Simulation summary

Crystal	Space group	System	Theory	Remark	Surface energy [J/m2]
Rh3NiGa2	P-3m1	(11-20) surface, 8.4 Å film	HSE06 hybrid DFT	doubtful: it includes the strain energy of another functional's geometry	1.86